Simulation summary

[DD-PBE0 on HSE06 geometries] quartz (SiO₂) [P3₂21], Au at the Si position, charge 0, spin 1/2, about C1 symmetry, nucleus: O with 2 Si at 1.61 to 1.62 Å, 6.05 Å from the atom with the most spin: ¹⁷O isotropic hyperfine coupling constant = -0.93 MHz, ¹⁷O anisotropic HFCC A_aniso (A∥ = A_iso + 2A_aniso) = -4.65 MHz, ¹⁷O quadrupole coupling constant = -4.91 MHz, site spin magnetisation (Voronoi-cell integration) = 0.023 electrons
[r2SCAN on HSE06 geometries] monoclinic HfO₂ [P2₁/c], Fe interstitial, charge -1, spin 1/2, about C1 symmetry, nucleus: O with 3 Hf at 2.05 to 2.15 Å, 2.77 Å from the atom with the most spin (remark: in a test radical the isotropic part was over 25% off the all-electron value): ¹⁷O isotropic hyperfine coupling constant = -18.7 MHz, ¹⁷O anisotropic HFCC A_aniso (A∥ = A_iso + 2A_aniso) = -3.80 MHz
[PBEsol on HSE06 geometries] α-Al2O3 [R-3c], C on O's site, charge 0, spin 1, about C2 symmetry, nucleus: O with 4 Al at 1.86 to 1.95 Å, 2.91 Å from the atom with the most spin, mean of 2 alike: ¹⁷O isotropic hyperfine coupling constant = -2.58 MHz, ¹⁷O anisotropic HFCC A_aniso (A∥ = A_iso + 2A_aniso) = -1.44 MHz, ¹⁷O quadrupole coupling constant = 2.21 MHz, site spin magnetisation (Voronoi-cell integration) = 0.015 electrons